First-principles data

Calculations on the band of the symmetric C-H stretch of CH3 bonded to N (one mode per cell) at the reacting site after the step O-HfCl3* + MeNH2 → O-HfCl2(NHMe)* + HCl (earlier: HfCl4 binds at O-H and loses Cl as HCl) on hydroxylated (101) face of α-cristobalite SiO$_2$ with 4.9 OH nm⁻² present as single silanols (A$_{cell}$ = 1.6 nm²) with rev-vdW-DF2 (remark: not checked against measurements; the product may have lower forms) yield an infrared intensity (per cell, field normal to the surface) of 47 km/mol.